Calculated properties

r²SCAN predicts that orthorhombic LaPtSi<sub>2</sub> (Cmcm) has a shear elastic modulus of 65 GPa and a modulus of elasticity of 166 GPa.
r²SCAN predicts that rhombohedral CaTiTa<sub>3</sub>V<sub>2</sub>Co<sub>2</sub>Ru<sub>4</sub>Sb<sub>7</sub> (R3m) has a shear elastic modulus of 59 GPa and a modulus of elasticity of 153 GPa.
r²SCAN predicts that trigonal Ba<sub>2</sub>C<sub>12</sub>HF (P3m1) has a shear elastic modulus of 72 GPa and a modulus of elasticity of 177 GPa.
r²SCAN gives monoclinic Hf<sub>3</sub>NiGe<sub>3</sub> (C2/m) a shear elastic modulus of 80 GPa and a modulus of elasticity of 205 GPa.
r²SCAN+U gives monoclinic Mn<sub>2</sub>FeO<sub>3</sub> (P2) a shear elastic modulus of 66 GPa and a modulus of elasticity of 175 GPa.
r²SCAN predicts that orthorhombic ScTi<sub>4</sub>N<sub>5</sub> (Immm) has a shear elastic modulus of 195 GPa and a modulus of elasticity of 473 GPa.
r²SCAN predicts that monoclinic Gd<sub>2</sub>W<sub>2</sub>O<sub>9</sub> (P2<sub>1</sub>/c) has a shear elastic modulus of 59 GPa and a modulus of elasticity of 153 GPa.
r²SCAN predicts that tetragonal Ca<sub>4</sub>AcIr (I4/m) has a shear elastic modulus of 14 GPa and a modulus of elasticity of 34 GPa.
r²SCAN+U predicts that K8Ba7Cu8O15 (Pm) has a shear elastic modulus of 23 GPa and a modulus of elasticity of 61 GPa.
r²SCAN+rVV10 predicts that tetragonal Zn<sub>7</sub>CoTe<sub>8</sub> (P-4m2) has a shear elastic modulus of 25 GPa and a modulus of elasticity of 64 GPa.
r²SCAN gives cubic ZnBe<sub>31</sub>O<sub>32</sub> (P-43m) a shear elastic modulus of 156 GPa and a modulus of elasticity of 380 GPa.
r²SCAN+rVV10 gives rhombohedral HfMo<sub>2</sub>O<sub>8</sub> (R-3) a shear elastic modulus of 16 GPa and a modulus of elasticity of 32 GPa.
r²SCAN gives rhombohedral Pt<sub>6</sub>SbAsTe<sub>2</sub> (R3m) a shear elastic modulus of 23 GPa and a modulus of elasticity of 61 GPa.
r²SCAN gives trigonal LiInSeS (P3m1) a shear elastic modulus of 13 GPa and a modulus of elasticity of 36 GPa.
r²SCAN gives cubic Cs<sub>2</sub>NaP<sub>3</sub>O<sub>9</sub> (P2<sub>1</sub>3) a shear elastic modulus of 13 GPa and a modulus of elasticity of 33 GPa.
r²SCAN gives rhombohedral Sc<sub>2</sub>CSb (R-3m) a shear elastic modulus of 57 GPa and a modulus of elasticity of 145 GPa.